| Compound | Symmetry | Method | ω<sub>p</sub> [eV] | r.m.s. Fermi speed [×10⁵ m/s] | ρ<sub>0λ</sub> product [×10⁻¹⁶ Ω m²] | Smallest intraband plasma frequency [eV] | Highest plasma frequency ω<sub>p</sub> in any direction [eV] | Resistivity × MFP along the best axis [×10⁻¹⁶ Ω m²] |
|---|---|---|---|---|---|---|---|---|
| orthorhombic CaLaRhCu | Amm2, orthorhombic | r2SCAN | 3.58 | 4.66 | 18.6 | 2.78 | 4.32 | 14.0 |
| hexagonal Sc<sub>4</sub>InN<sub>3</sub> | P6<sub>3</sub>/mmc, hexagonal | r2SCAN | 3.85 | 5.87 | 20.2 | 0.98 | 4.67 | 13.8 |